Simulation summary

Crystal  Symmetry  System  Method  Remark  Substitution energy [eV]
Y4Au3Al  #25  cadmium substitutional on gold (site 1 of 3), substituted fraction x = 1/12  r2SCAN+SOC  -  1.35
RhNi5Cu6  #10  aluminum substitutional on nickel (next to 8 Cu and 4 Ni), substituted fraction x = 1/10  GGA-PBEsol  -  -1.67
wurtzite ZnSe  #186  zirconium substitutional on zinc, substituted fraction x = 1/24  PET-OMat-S (machine-learned potential)  -  0.82
La2Cu2O5  #55  calcium substitutional on lanthanum, substituted fraction x = 1/8  GGA-PBEsol  -  1.90
La4RuCu3  #25  zinc substitutional on copper (next to 7 La and 2 Ru), substituted fraction x = 1/12  GGA-PBEsol  -  -0.29
LaZnSbS  #166  phosphorus substitutional on antimony, substituted fraction x = 1/8  r²SCAN  -  -0.02
åkermanite-type Sr2CuSi2O7  -  indium substitutional on copper, substituted fraction x = 1/4  PET-OMat-S (machine-learned potential)  -  -2.26
IrCuAl2  #225  zinc substitutional on aluminum, substituted fraction x = 1/16  HSE  -  0.79
In7P6As  #44  germanium substitutional on indium (site 3 of 4), substituted fraction x = 1/14  AM05  doubtful: it includes the strain energy of another functional's geometry  0.99
rock-salt GaTe  Fm-3m  Bi substituting for Ga, 1 in 27  optB88-vdW  doubtful: it includes the strain energy of another functional's geometry  0.61
Pb2CdSnTe4  #99  bismuth substitutional on tellurium (next to 1 Cd, 1 Pb and 4 Sn), substituted fraction x = 1/16  HSE  -  1.18
Ag2CdSiS3Se  Cm  As substituting for Se, 1 in 4  GGA-PBEsol  -  1.40
Sn2Si3C2Ge3  C2  In substituting for Sn, 1 in 6  SCAN+rVV10  doubtful: it includes the strain energy of another functional's geometry  0.25
ordered Ga0.25Al0.75As  #121  zinc substitutional on aluminum (site 1 of 2), substituted fraction x = 1/15  GGA-PBEsol  doubtful  1.11
Cd7S6Se  #1  zinc substitutional on cadmium (site 4 of 7), substituted fraction x = 1/14  LDA  doubtful: it includes the strain energy of another functional's geometry  -0.33
Sn2Ge2Si3  #8  gallium substitutional on silicon (site 4 of 6), substituted fraction x = 1/18  r²SCAN  -  -0.09